{"formula": "MgAuIn", "sg": "F-43m, No. 216", "xc": "DFT-r2SCAN", "crystallographic density D_x [g/cc]": 8.30, "energy above the lowest-energy combination of other phases [meV atom⁻¹]": -47, "electronic DOS g(E_F) [per eV per atom]": 0.37}
{"formula": "Tl3InCl4", "sg": "P4mm, No. 99", "xc": "r2SCAN+rVV10", "crystallographic density D_x [g/cc]": 6.55, "energy above the lowest-energy combination of other phases [meV atom⁻¹]": 20, "energy of cohesion [eV/atom]": 3.02}
{"formula": "RbGaSe2", "sg": "C2/m", "xc": "DFT-r2SCAN", "crystallographic density D_x [g/cc]": 3.86, "energy above the lowest-energy combination of other phases [meV atom⁻¹]": 53, "energy of cohesion [eV/atom]": 3.26}
{"formula": "Hf2GaSbPo2", "sg": "P-4m2, No. 115", "xc": "DFT-r2SCAN", "crystallographic density D_x [g/cc]": 10.07, "energy above the lowest-energy combination of other phases [meV atom⁻¹]": 59, "energy of cohesion [eV/atom]": 4.27, "electronic DOS g(E_F) [per eV per atom]": 0.22}
{"formula": "CaTl2P2", "sg": "P63/mmc", "xc": "DFT-r2SCAN", "crystallographic density D_x [g/cc]": 6.47, "energy above the lowest-energy combination of other phases [meV atom⁻¹]": 115, "energy of cohesion [eV/atom]": 3.06, "electronic DOS g(E_F) [per eV per atom]": 0.04}
{"formula": "TlNbSeBr4", "sg": "C2, No. 5", "xc": "DFT-r2SCAN", "crystallographic density D_x [g/cc]": 5.05, "energy above the lowest-energy combination of other phases [meV atom⁻¹]": 28, "energy of cohesion [eV/atom]": 3.32}
{"formula": "KLiWO4", "sg": "P63", "xc": "DFT-r2SCAN", "crystallographic density D_x [g/cc]": 4.00, "energy above the lowest-energy combination of other phases [meV atom⁻¹]": 14, "energy of cohesion [eV/atom]": 5.50}
{"formula": "NaLaRhH6", "sg": "Pmmm, No. 47", "xc": "r2SCAN+rVV10", "crystallographic density D_x [g/cc]": 4.69, "energy above the lowest-energy combination of other phases [meV atom⁻¹]": 33, "energy of cohesion [eV/atom]": 3.31, "electronic DOS g(E_F) [per eV per atom]": 0.07}
{"formula": "Cr3Pt", "sg": "Pm-3n, No. 223", "xc": "DFT-r2SCAN", "crystallographic density D_x [g/cc]": 10.45, "energy above the lowest-energy combination of other phases [meV atom⁻¹]": 93, "energy of cohesion [eV/atom]": 4.18, "electronic DOS g(E_F) [per eV per atom]": 0.59}
{"formula": "InTa2Se4", "sg": "Imm2, No. 44", "xc": "DFT-r2SCAN", "crystallographic density D_x [g/cc]": 7.54, "energy of cohesion [eV/atom]": 4.90, "electronic DOS g(E_F) [per eV per atom]": 0.37}
{"formula": "copper zinc tin sulphide", "sg": "I-4, No. 82", "observed": "density = 4.404 g/cm³ (single crystal)", "xc": "r2SCAN+rVV10", "crystallographic density D_x [g/cc]": 4.66, "energy above the lowest-energy combination of other phases [meV atom⁻¹]": 4, "energy of cohesion [eV/atom]": 3.79}
{"formula": "MoFeP", "sg": "Pnma, No. 62", "xc": "DFT-r2SCAN", "crystallographic density D_x [g/cc]": 8.48, "energy above the lowest-energy combination of other phases [meV atom⁻¹]": 16, "energy of cohesion [eV/atom]": 5.02, "electronic DOS g(E_F) [per eV per atom]": 0.37}
{"formula": "LiAlF4", "sg": "C2/m", "xc": "DFT-r2SCAN", "crystallographic density D_x [g/cc]": 1.88, "energy above the lowest-energy combination of other phases [meV atom⁻¹]": 111, "energy of cohesion [eV/atom]": 4.99}
{"formula": "YPt", "sg": "Pm-3m, No. 221", "xc": "DFT-r2SCAN", "crystallographic density D_x [g/cc]": 11.17, "electronic DOS g(E_F) [per eV per atom]": 0.512}
{"formula": "KHg2Sn2", "sg": "I4/mmm, No. 139", "xc": "DFT-PBE", "crystallographic density D_x [g/cc]": 7.13, "energy above the lowest-energy combination of other phases [meV atom⁻¹]": 47, "energy of cohesion [eV/atom]": 1.66, "electronic DOS g(E_F) [per eV per atom]": 0.40}
{"formula": "NaLu2AgO4", "sg": "P-3m1", "xc": "DFT-r2SCAN", "crystallographic density D_x [g/cc]": 7.91, "energy above the lowest-energy combination of other phases [meV atom⁻¹]": 7, "energy of cohesion [eV/atom]": 5.76}